Calculated properties

RbSc3Hf2N6 (P-3m1, #164) by DFT-r2SCAN → G 109 GPa, Young modulus 270 GPa
Cs2Ag3Cu3Ge8Si6S24 (P2, #3) by r2SCAN+rVV10 → G 21 GPa, Young modulus 54 GPa
Zn2SnGeN4 (Pmn21, #31) by r2SCAN+rVV10 → G 84 GPa, Young modulus 216 GPa
FeGa (P4/mmm) by DFT-r2SCAN → G 76 GPa, Young modulus 192 GPa
SrHfN2 (P63/mmc, #194) by DFT-r2SCAN → G 117 GPa, Young modulus 283 GPa
La3Nb2N6 (I4/mmm, #139), nonmagnetic calculation by DFT-r2SCAN → G 82.7 GPa, Young modulus 213 GPa
Ca5V3O13 (P-1, #2) by r2SCAN+U → G 32 GPa, Young modulus 84 GPa
Ba6ZrTi4TaN12 (P21/m, #11) by DFT-r2SCAN → G 46 GPa, Young modulus 121 GPa
Ti2TaAu2B4 (P-3m1, #164) by DFT-r2SCAN → G 101 GPa, Young modulus 259 GPa
Sr11O10S (R-3m, #166) by DFT-r2SCAN → G 56 GPa, Young modulus 139 GPa
MgNiIr5CdB2 (Cmmm, #65) by r2SCAN+U → G 89 GPa, Young modulus 237 GPa
Mg2WO6 (C2/c, #15) by r2SCAN+U → G 48 GPa, Young modulus 126 GPa
AuCrO2 (R-3m) by r2SCAN+U → G 62 GPa, Young modulus 167 GPa
Y3Ni2Si2I (P63/mmc, #194) by DFT-r2SCAN → G 38 GPa, Young modulus 97 GPa
TiTaW2C4 (P-3m1, #164) by DFT-r2SCAN → G 195 GPa, Young modulus 492 GPa
Mg7Nb18O36 (Pm) by DFT-PBEsol → G 74 GPa, Young modulus 187 GPa
Ti3Al2Si4 (Amm2, #38) by DFT-r2SCAN → G 104 GPa, Young modulus 246 GPa
NdZnAsO (R-3m, #166) by DFT-r2SCAN → G 50 GPa, Young modulus 128 GPa
CsPd15B2S2 (C2, #5) by DFT-r2SCAN → G 24 GPa, Young modulus 64 GPa
CsTa3W6Si18N36 (P-6m2, #187) by DFT-r2SCAN → G 45 GPa, Young modulus 112 GPa
NaCrSnO4 (Pmc21) by DFT-r2SCAN → G 86 GPa, Young modulus 216 GPa
Co2Ni (P-3m1, #164) by DFT-r2SCAN → G 107 GPa, Young modulus 276 GPa
Zr3Al3C5 (P63/mmc, #194) by DFT-r2SCAN → G 166 GPa, Young modulus 391 GPa [measured: shear modulus 157 GPa (ceramic), Young's modulus 374 GPa (ceramic)]
ZnSc3InGa4TiO15 (P21, #4) by DFT-r2SCAN → G 81 GPa, Young modulus 213 GPa
Sc2TeSe2 (Fdd2) by r2SCAN+rVV10 → G 33 GPa, Young modulus 81 GPa
Lu5Ag2Sb (I4/mcm) by r2SCAN+rVV10 → G 27 GPa, Young modulus 72 GPa
LiCa7Mg16F48 (P2, #3) by DFT-r2SCAN → G 32 GPa, Young modulus 83 GPa
beta-TaON by DFT-r2SCAN → G 142 GPa, Young modulus 366 GPa
Ni2RuRe3O11F (Cm, #8) by DFT-r2SCAN → G 93 GPa, Young modulus 246 GPa
RbLaZn2Sb2O (P4/nmm, #129) by r2SCAN+rVV10 → G 17 GPa, Young modulus 44 GPa
VZn (Cmme) by DFT-r2SCAN → G 67 GPa, Young modulus 175 GPa
KAc3GeTe3 (I4132, #214) by r2SCAN+rVV10 → G 25 GPa, Young modulus 61 GPa